Simulation summary

crystal  symmetry  functional  result
triclinic C₁₀H₁₆N₂S₄  P1̄  r2SCAN+rVV10  C11 20.8 GPa; C12 14.8 GPa; C13 3.3 GPa; C22 19.2 GPa; C23 4.8 GPa; C33 19.0 GPa
orthorhombic Rb₂ZrAs₂  Ibam  r2SCAN+rVV10  electron effective mass along the c axis 1.3 mₑ; effective electron mass in the a direction 1.9 mₑ; conduction-band effective mass along b 2.5 mₑ
monoclinic Rb₂KTlCl₆  P2₁/c  r2SCAN+rVV10  zz component of the Rb electric-field-gradient tensor in its principal axis system -1.80 ×10²¹ V/m²; EFG asymmetry parameter η at the Rb site 0.21; abs(C_Q) for Rb 5.82 MHz; highest Rb NQR frequency 2.93 MHz; zz component of the K electric-field-gradient tensor in its principal axis system 0.49 ×10²¹ V/m²; EFG asymmetry parameter η at the K site 0.37
Li3Sc3TiS8  R-3m  r2SCAN + SOC  VB split-off energy 0.099 eV; spin splitting of the valence band 0.00 meV; linear spin-splitting coefficient for holes 0.00 eV Å; spin-splitting energy ΔE (CB) 0.00 meV; linear spin-splitting coefficient of the conduction band 0.00 eV Å
V4Cr  R-3m  r2SCAN meta-GGA  DOS at the Fermi level 1.13 per eV per atom
tetragonal Fe₂ZnAl₃  P4/mmm  r2SCAN meta-GGA  DOS at the Fermi level 0.38 per eV per atom
tetragonal AgPdF₄  I4/mcm  r2SCAN meta-GGA  zz component of the Ag electric-field-gradient tensor in its principal axis system -1.81 ×10²¹ V/m²; EFG asymmetry parameter η at the Ag site 0.00; zz component of the F electric-field-gradient tensor in its principal axis system 15.6 ×10²¹ V/m²; EFG asymmetry parameter η at the F site 0.05
monoclinic Ba₃Ag₂In₃  C2/m  r2SCAN meta-GGA  average Bader charge of Ba 1.18 e; average Bader charge of Ag -0.69 e; average Bader charge of In -0.72 e
triclinic C₂₂H₂₀Mn₂N₄O₁₂P₂  P1̄  r2SCAN+rVV10  K/μ 2.31; longitudinal acoustic velocity 4.31 km s⁻¹; speed of sound (transverse waves) 2.26 km s⁻¹; average elastic wave velocity v_m 2.52 km s⁻¹; Debye temperature θ_D 346 K; minimum lattice thermal conductivity 1.0 W/(m·K)
triclinic Mn₃Sn(PO₄)₆  P1  r2SCAN+U  E_f -2.09 eV atom⁻¹
monoclinic PuBr₂Cl₄  C2/m  r2SCAN+rVV10  DOS-weighted average of E − E_VBM over occupied Cl 3p states -3.13 eV
rhombohedral KTiS₂  R3̄m  r2SCAN meta-GGA  volume scaling exponent of the magnetic moment 0.25; bulk modulus 58.2 GPa
monoclinic RbCr₅S₈  C2/m  HSE06 hybrid DFT  theoretical smallest direct band-gap energy E_g,dir 2.04 eV
cubic ScNiPtAl  F4̄3m  r2SCAN meta-GGA  scandium 3d occupation number per atom 2.0; mean energy of the filled scandium 3d states measured from the Fermi level -2.95 eV; nickel 3d occupation number per atom 8.9; mean energy of the filled nickel 3d states measured from the Fermi level -2.01 eV; platinum 5d occupation number per atom 9.0; mean energy of the filled platinum 5d states measured from the Fermi level -4.24 eV
tetragonal Mn₂Co₂Ir₂AlSi  P4̄m2  r2SCAN meta-GGA  manganese 3d occupation number per atom 5.7; mean energy of the filled manganese 3d states measured from the Fermi level -2.48 eV; cobalt 3d occupation number per atom 7.9; mean energy of the filled cobalt 3d states measured from the Fermi level -1.86 eV; iridium 5d occupation number per atom 8.2; mean energy of the filled iridium 5d states measured from the Fermi level -3.52 eV
Cs2LiSbCl6  Fm-3m  r2SCAN+rVV10  energy above the convex hull 0.0 meV atom⁻¹; cohesive energy 3.25 eV atom⁻¹; mass density 3.57 g/cm3; formation energy per atom including spin-orbit coupling -1.860 eV atom⁻¹